[transition-state theory on r²SCAN+rVV10] amorphous SiO2 surface bearing 4.1 OH groups per nm², reaction [C2H3O2]* + TiCl4 → Cl* + [C2H3O2]TiCl3 at a full inhibitor layer of acetic acid (bound by AcOH + OH* → C2H3O2* + H2O; 3.4 per nm²), less one molecule per cell,, 1.45 nm² cell, gas at 10 Pa (remark: not checked against measurements; an unconfirmed saddle; one patch of a glass that a learned potential made; the slab has a lower form; with estimated vibrations): log₁₀ of the net reaction rate per surface site (s⁻¹) at 150 °C, side reactions ignored = -6.8, log₁₀ of the net reaction rate per surface site (s⁻¹) at 250 °C, side reactions ignored = -5.5, log₁₀ of the net reaction rate per surface site (s⁻¹) at 350 °C, side reactions ignored = -4.5
[transition-state theory on optB88-vdW//r²SCAN+rVV10] amorphous HfO2 surface bearing 6.7 OH groups per nm², reaction O-H* + Hf(NMe2)4 → O-Hf(NMe2)3* + HNMe2 (Hf(NMe2)4 = tetrakis(dimethylamido)hafnium) at a full inhibitor layer of aniline (bound by aniline + OH* → C6H6N* + H2O; 4.2 per nm²), 1.19 nm² cell, gas at 10 Pa (remark: not checked against measurements; a surface atom is drawn up, over an unknown barrier; an unconfirmed saddle; one patch of a glass that a learned potential made; with estimated vibrations): log₁₀ of the net reaction rate per surface site (s⁻¹) at 150 °C, side reactions ignored = -21.9, log₁₀ of the net reaction rate per surface site (s⁻¹) at 250 °C, side reactions ignored = -18.7, log₁₀ of the net reaction rate per surface site (s⁻¹) at 350 °C, side reactions ignored = -16.6
[transition-state theory on rev-vdW-DF2//r²SCAN+rVV10] TiN(100) (clean surface), reaction Ru(tmm)(CO)3 → Ru(tmm)(CO)2* + CO* (Ru(tmm)(CO)3 = tricarbonyl(trimethylenemethane)ruthenium) at a full inhibitor layer of HCOOH (bound by HCOOH → CHO2* + ½ H2; 5.6 per nm²), less one molecule per cell,, 1.78 nm² cell, gas at 10 Pa (remark: not checked against measurements; from a constrained structure, not a true saddle; its electronic state is in doubt; the product can fall back, so it assumes a further step that takes 1 s; the top may be a constrained point on the way into the layer; with estimated vibrations): log₁₀ of the net reaction rate per surface site (s⁻¹) at 150 °C, side reactions ignored = -17.0, log₁₀ of the net reaction rate per surface site (s⁻¹) at 250 °C, side reactions ignored = -16.3, log₁₀ of the net reaction rate per surface site (s⁻¹) at 350 °C, side reactions ignored = -15.9
[transition-state theory on optB88-vdW//r²SCAN+rVV10] amorphous Si3N4, surface groups: 4.3 NH2/nm² + 4.3 NH/nm², reaction [C2H3O2]* + HfCp(OMe)3 → OMe* + [C2H3O2]Hf(C5H5)(OMe)2 (HfCp(OMe)3 = (cyclopentadienyl)trimethoxohafnium) at a full inhibitor layer of acetic acid (bound by AcOH + NH2* → C2H3O2* + NH3; 4.3 per nm²), less one molecule per cell,, 1.16 nm² cell, gas at 10 Pa (remark: not checked against measurements; its edge-sharing tetrahedra may be unusually reactive; one patch of a glass that a learned potential made; the slab has a lower form; with estimated vibrations): log₁₀ of the net reaction rate per surface site (s⁻¹) at 150 °C, side reactions ignored = -13.2, log₁₀ of the net reaction rate per surface site (s⁻¹) at 250 °C, side reactions ignored = -11.9, log₁₀ of the net reaction rate per surface site (s⁻¹) at 350 °C, side reactions ignored = -11.0
[transition-state theory on rev-vdW-DF2//r²SCAN+rVV10] bare Ru(0001), reaction HfCpCl3 → C5H4Cl3Hf* + H* (by C-H scission; HfCpCl3 = trichloro(cyclopentadienyl)hafnium) at a full inhibitor layer of butanethiol (bound by BuSH → C4H9S* + ½ H2; 5.7 per nm²), less one molecule per cell,, 1.57 nm² cell, gas at 10 Pa (remark: not checked against measurements; an unconfirmed saddle; assumes that the H is carried off; with estimated vibrations): log₁₀ of the net reaction rate per surface site (s⁻¹) at 150 °C, side reactions ignored = -11.4, log₁₀ of the net reaction rate per surface site (s⁻¹) at 250 °C, side reactions ignored = -9.6, log₁₀ of the net reaction rate per surface site (s⁻¹) at 350 °C, side reactions ignored = -8.3
[transition-state theory on optB88-vdW//r²SCAN+rVV10] amorphous Al2O3 surface bearing 7.2 OH groups per nm², reaction O-[C3H9Si]* + GaMe3 → O-GaMe2* + [C3H9Si]Me (GaMe3 = trimethylgallium) at a full inhibitor layer of (dimethylamino)trimethylsilane (bound by SiMe3(NMe2) + H* → SiC3H9* + C2H7N; 2.7 per nm²), 1.11 nm² cell, gas at 10 Pa (remark: not checked against measurements; one patch of a glass that a learned potential made; the slab has a lower form; with estimated vibrations): log₁₀ of the net reaction rate per surface site (s⁻¹) at 150 °C, side reactions ignored = -16.9, log₁₀ of the net reaction rate per surface site (s⁻¹) at 250 °C, side reactions ignored = -14.1, log₁₀ of the net reaction rate per surface site (s⁻¹) at 350 °C, side reactions ignored = -12.1
[transition-state theory on ωB97M-V//r²SCAN+rVV10] Si(100)(2×1) saturated with one NH2/H pair per dimer (all NH2 on one side of the row), reaction NH2* + aniline → NHPh* + NH3, 1.18 nm² cell, gas at 10 Pa (remark: r2SCAN+rVV10 missed its lab check on sticking probabilities; with estimated vibrations): log₁₀ of the net reaction rate per surface site (s⁻¹) at 150 °C, side reactions ignored = -12.5, log₁₀ of the net reaction rate per surface site (s⁻¹) at 250 °C, side reactions ignored = -10.4, log₁₀ of the net reaction rate per surface site (s⁻¹) at 350 °C, side reactions ignored = -8.9, log₁₀ of the net reaction rate per surface site (s⁻¹) at 450 °C, side reactions ignored = -7.9
[transition-state theory on optB88-vdW//r²SCAN+rVV10] clean W(110), reaction [S]* + SiH2(NEt2)2 → NEt2* + [S]SiH2(NEt2) (SiH2(NEt2)2 = bis(diethylamino)silane) at a full inhibitor layer of butanethiol (bound by BuSH → C4H9* + S* + ½ H2; 2.7 per nm²), 1.48 nm² cell, gas at 10 Pa (remark: not checked against measurements; from a constrained structure, not a true saddle; the final products' energy is unknown; with estimated vibrations): log₁₀ of the net reaction rate per surface site (s⁻¹) at 150 °C, side reactions ignored = -25.8, log₁₀ of the net reaction rate per surface site (s⁻¹) at 250 °C, side reactions ignored = -21.6, log₁₀ of the net reaction rate per surface site (s⁻¹) at 350 °C, side reactions ignored = -18.7
[transition-state theory on rev-vdW-DF2//r²SCAN+rVV10] bare Cu(111), reaction Hacac → acac* + H* (by O-H scission; Hacac = acetylacetone (enol)), 0.88 nm² cell, gas at 10 Pa (remark: this method missed its lab check on sticking probabilities; assumes that the H is carried off): log₁₀ of the net reaction rate per surface site (s⁻¹) at 150 °C, side reactions ignored = -4.7, log₁₀ of the net reaction rate per surface site (s⁻¹) at 250 °C, side reactions ignored = -3.8, log₁₀ of the net reaction rate per surface site (s⁻¹) at 350 °C, side reactions ignored = -3.1, log₁₀ of the net reaction rate per surface site (s⁻¹) at 450 °C, side reactions ignored = -2.5
[transition-state theory on HSE06-D3(BJ)//r²SCAN+rVV10] amorphous TiO2 surface bearing 4.1 OH groups per nm², reaction C5H7O2* + H* → Hacac at a full inhibitor layer of acetylacetone (enol) (bound by Hacac + OH* → C5H7O2* + H2O; 2.0 per nm²), 1.46 nm² cell (remark: r2SCAN+rVV10 missed its lab check on layers' densities and losses; a higher saddle may lie on the way; one patch of a glass that a learned potential made; the loss may only thin the layer): log₁₀ of the net reaction rate per surface site (s⁻¹) at 150 °C, side reactions ignored = -2.9, log₁₀ of the net reaction rate per surface site (s⁻¹) at 250 °C, side reactions ignored = 1.2, log₁₀ of the net reaction rate per surface site (s⁻¹) at 350 °C, side reactions ignored = 4.0, log₁₀ of the net reaction rate per surface site (s⁻¹) at 450 °C, side reactions ignored = 5.9
[transition-state theory on r²SCAN+rVV10] clean Mo(110), reaction MoOF4 → MoOF3* + F* at a full inhibitor layer of bis(dimethylamino)dimethylsilane (bound by SiMe2(NMe2)2 → SiC6H17N2* + ½ H2; 2.0 per nm²), 1.54 nm² cell, gas at 10 Pa (remark: not checked against measurements; the inhibitors move aside, over an unknown barrier; the product can fall back, so it assumes a further step that takes 1 s; with estimated vibrations): log₁₀ of the net reaction rate per surface site (s⁻¹) at 250 °C, side reactions ignored = 1.3, log₁₀ of the net reaction rate per surface site (s⁻¹) at 400 °C, side reactions ignored = 1.0, log₁₀ of the net reaction rate per surface site (s⁻¹) at 550 °C, side reactions ignored = 0.8
[transition-state theory on optB88-vdW//r²SCAN+rVV10] clean Co(0001), reaction Ru(tmm)(CO)3 → Ru(tmm)(CO)2* + CO* (Ru(tmm)(CO)3 = tricarbonyl(trimethylenemethane)ruthenium) at a full inhibitor layer of bis(dimethylamino)dimethylsilane (bound by SiMe2(NMe2)2 → SiC6H17N2* + ½ H2; 0.7 per nm²), 1.47 nm² cell, gas at 10 Pa (remark: not checked against measurements; from a constrained structure, not a true saddle; the product can fall back, so it assumes a further step that takes 1 s; with estimated vibrations): log₁₀ of the net reaction rate per surface site (s⁻¹) at 150 °C, side reactions ignored = 4.0, log₁₀ of the net reaction rate per surface site (s⁻¹) at 250 °C, side reactions ignored = 3.3, log₁₀ of the net reaction rate per surface site (s⁻¹) at 350 °C, side reactions ignored = 2.6
[transition-state theory on HSE06-D3(BJ)//r²SCAN+rVV10] Cu2O(100) with 5.6 bridging OH/nm² (model of native copper oxide), reaction O-H* + Ru(cymene)(chd) → O-Ru(chd)(cymene·H)* (Ru(cymene)(chd) = (1,3-cyclohexadiene)(p-cymene)ruthenium), 1.43 nm² cell, gas at 10 Pa (remark: r2SCAN+rVV10 missed its lab check on sticking probabilities; a lower path may exist; crowded by its periodic images; the product can fall back, so it assumes a further step that takes 1 s; with estimated vibrations): log₁₀ of the net reaction rate per surface site (s⁻¹) at 150 °C, side reactions ignored = -22.5, log₁₀ of the net reaction rate per surface site (s⁻¹) at 250 °C, side reactions ignored = -19.9, log₁₀ of the net reaction rate per surface site (s⁻¹) at 350 °C, side reactions ignored = -19.3, log₁₀ of the net reaction rate per surface site (s⁻¹) at 450 °C, side reactions ignored = -18.9
[transition-state theory on r²SCAN+rVV10] amorphous InGaZnO4 with 6.9 OH per nm², reaction [C6H6N]* + Hf(NMe2)4 → NMe2* + [C6H6N]Hf(NMe2)3 (Hf(NMe2)4 = tetrakis(dimethylamido)hafnium) at a full inhibitor layer of aniline (bound by aniline + OH* → C6H6N* + H2O; 4.3 per nm²), less one molecule per cell,, 1.16 nm² cell, gas at 10 Pa (remark: not checked against measurements; may be too low, as electrons probably enter the slab's coarsely sampled conduction band; one patch of a glass that a learned potential made; the slab has a lower form; with estimated vibrations): log₁₀ of the net reaction rate per surface site (s⁻¹) at 150 °C, side reactions ignored = -26.6, log₁₀ of the net reaction rate per surface site (s⁻¹) at 250 °C, side reactions ignored = -22.8, log₁₀ of the net reaction rate per surface site (s⁻¹) at 350 °C, side reactions ignored = -20.1
[transition-state theory on ωB97M-V//r²SCAN+rVV10] amorphous Ta2O5 surface bearing 4.7 OH groups per nm², reaction [C2H5O]* + MoO2Cl2 → Cl* + [C2H5O]MoO2Cl at a full inhibitor layer of ethanol (bound by EtOH + OH* → C2H5O* + H2O; 4.7 per nm²), less one molecule per cell,, 1.27 nm² cell, gas at 10 Pa (remark: not checked against measurements; in the adsorbed product the ligand only bridges to the surface; no saddle was found; one patch of a glass that a learned potential made; the products lie above the transition state; the slab has a lower form; with estimated vibrations): log₁₀ of the net reaction rate per surface site (s⁻¹) at 250 °C, side reactions ignored = 3.4, log₁₀ of the net reaction rate per surface site (s⁻¹) at 400 °C, side reactions ignored = 3.6, log₁₀ of the net reaction rate per surface site (s⁻¹) at 550 °C, side reactions ignored = 3.5